When the aqueous cleavage of the Ga-As bond of GaCl2(H2O)-AsH2 (a cluster model of GaAs) by HBr (3 further explicit waters, etchant at 1 mol/L, its parts already together, a path on which the metal first binds the new group) is calculated with ωB97M-V/SMD//B3LYP-D4 (remark: this method missed its lab check; the metal has fewer neighbors than in many solids, so may react far more easily than its film; the metal may hold too few waters; ωB97M-V's barriers on metals are below measured ones), the log10 of the Eyring rate per bond in s⁻¹ (25 °C, 1 mol/L of preassociated etchant) is 4.9. We ran LC-ωPBE-D3(BJ)/SMD//B3LYP-D4 on the Si-N cleavage reaction in silicon nitride wet etching by aqueous HF2⁻ (model cluster SiF3-N(SiH3)2) (6 extra explicit H2O, [etchant] = 1 M, associative pathway) (remark: this method missed its lab check; the change with temperature is unreliable; rough, as its top isn't a saddle; ωB97M-V's Si-N barriers are far below those from measured etch rates) and found that its log10 of the Eyring rate per bond in s⁻¹ (80 °C, 1 mol/L of etchant) is 5.6.